Computed values

Within r2SCAN+rVV10, the diphosphorus trisulfide (010) surface (P2_1/c, monoclinic) is found to have a surface energy γ of 0.15 J m-2. titanium nickel stannide (F-43m, cubic) (temperature: 300) was studied in Boltzmann equation in PET-MAD, on a structure that the potential relaxed and DFT didn't, where its MLIP-BTE ⟨κ_lat⟩ at room temperature equals 16.08 W/m·K, its BTE-calculated κ_latt in the direction of easiest heat flow at room temperature (ML interatomic potential) equals 16.08 W/m·K, its lowest directional lattice thermal conductivity at room temperature from the Boltzmann transport equation with a machine-learning interatomic potential equals 16.08 W/m·K, its κL anisotropy (max/min) at room temperature from the phonon BTE with an ML potential equals 1.00, its orientation-averaged phonon thermal conductivity at room temperature excluding phonon-isotope scattering (BTE with MLIP force constants) equals 16.98 W/m·K and its mean ratio of phonon linewidth to phonon frequency at room temperature from the Boltzmann equation with MLIP force constants equals 0.60 %. When it is measured, the thermal conductivity is 6.9 W/(m K) (half-Heusler, 298 K, cast, lattice part, electronic part subtracted by Wiedemann-Franz). SnIn3MgP5 (P2_1, monoclinic) was studied in hybrid DFT (HSE06), where its theoretical direct gap Eg^dir equals 1.76 eV. Within the bands' velocities (r2SCAN, with PBEsol's spin-orbit correction), Ta2WTc (Fm-3m) (spin-orbit: if heavy) is found to have an ωp (r2SCAN + SOC correction, if any) of 6.31 eV. CsPO3 (P-421c) was studied in DFT (r2SCAN), where its average volume per atom equals 18.6 Å^3/atom. ReTeS (F-43m, cubic) was studied in r2SCAN+rVV10, where its ρ equals 8.98 g/cm3, its energy above the convex hull of competing phases equals -30 meV atom⁻¹ and its atomisation energy per atom equals 4.97 eV per atom. delafossite LuAgO2 (R-3m) was studied in DFT (r2SCAN), where its formation energy per atom equals -2.47 eV per atom. Ta2Li2TeO9 (R3c, rhombohedral) was studied in hybrid DFT (HSE06), where its theoretical direct gap Eg^dir equals 4.89 eV, its theoretical band gap with SOC equals 4.68 eV, its ρ equals 7.42 g/cm3 and its energy above the convex hull of competing phases equals 19 meV atom⁻¹. Within hybrid DFT (HSE06), NiCu2GeO4 (C2/m, monoclinic) (temperature: 300) is found to have a fractional four-phonon scattering rate Γ4/Γ_tot of heat-carrying phonons at room temperature from the HSE06 Boltzmann transport equation (BTE) of 9.5 %, a Λ50 at room temperature (phonon BTE, HSE06) of 148.0 nm and an increase in lattice thermal conductivity on isotopic purification at room temperature (HSE06) of 3.2 %. Within DFT (r2SCAN), the zinc orthogermanate (001) surface (I-42d, tetragonal) is found to have a surface energy γ of 1.25 J m-2. Within hybrid DFT (HSE06), zinc metagermanate ilmenite is found to have an average volume per atom of 9.9 Å^3/atom. Within DFT (r2SCAN), Ga3ZnKP4 (R3m, rhombohedral) is found to have a compression modulus of 62 GPa.